{"formula": "Nb₃W₂V", "sg": "#123", "xc": "PBEsol", "density of states within about 0.2 eV of the Fermi level [states/eV per atom]": 1.022, "shear modulus (Hill average) [GPa]": 62.01, "Young's modulus (Hill average) [GPa]": 170.4, "elastic constant C11 [GPa]": 354.8, "elastic constant C12 [GPa]": 154.8, "elastic constant C13 [GPa]": 168.3}
{"formula": "Sr₂TaNbO₇", "sg": "#8", "case": "(001) biaxial strain, ε = -4.5%", "xc": "r²SCAN", "static dielectric constant": 9.0}
{"formula": "AgAlSeTe", "sg": "#24", "xc": "PBEsol", "electron effective mass [electron masses]": 0.11}
{"formula": "BeZn₂PbTe₄", "sg": "#111", "xc": "HSE06", "theoretical smallest direct gap [eV]": 1.665}
{"formula": "CsMgAgS₂", "sg": "#67", "xc": "r²SCAN", "remark": "without LO-TO splitting", "highest zone-center phonon [cm⁻¹]": 388}
{"formula": "MgAl₂O₄ spinel", "case": "under biaxial strain of -2.4% in the (111) plane, other dimensions fixed", "xc": "r²SCAN", "theoretical band gap [eV]": 6.63}
{"formula": "Zn3AsBr2Cl", "sg": "Pm", "xc": "PET-OMAD-S (machine-learned potential)", "formation energy [eV per atom]": -0.71}
{"formula": "SrGe₂Bi", "sg": "#123", "xc": "r²SCAN", "density of states within about 0.2 eV of the Fermi level [states/eV per atom]": 0.584}
{"formula": "Ru₂CuAl", "sg": "#47", "xc": "PET-OMAD-S (machine-learned potential)", "shear modulus (Hill average) [GPa]": 80.47, "Young's modulus (Hill average) [GPa]": 214.9, "Poisson's ratio (Hill average)": 0.335, "longitudinal speed of sound in a polycrystal [km/s]": 5.852, "transverse speed of sound in a polycrystal [km/s]": 2.914, "elastic Debye temperature [K]": 415.9}
{"formula": "ordered CaCuSi₀.₅Ge₀.₅", "sg": "#187", "xc": "MS0", "formation energy [eV per atom]": -0.36}
{"formula": "Y₂VFeO₂Se₄", "sg": "#12", "xc": "SevenNet-0 (machine-learned potential)", "elastic Debye temperature [K]": 312.0}
{"formula": "AlSiO₃", "sg": "#162", "xc": "PBEsol+D3(BJ)", "formation energy [eV per atom]": -2.84}